Computed values

1. Cu₂ZnSiSeS₃ in Cm, no. 8: r²SCAN r2SCAN-BTE phonon thermal conductivity at 300 K, maximised over all directions 7.46 W m-1 K-1
2. RaGe4O9 in P321: HSE theoretical direct band gap 5.02 eV, density 5.74 g/cm^3, ΔE vs. competing phases -50 meV per atom
3. Al₂Te₃ in Cc, no. 9: HSE theoretical bandgap energy 2.1 eV; vs measured: Al2Te3 (phase not stated): band gap = 2.5 eV
4. Ca₂Ru₃O₈(110) surface in C2/m, no. 12: r²SCAN surface energy 1.1 J m-2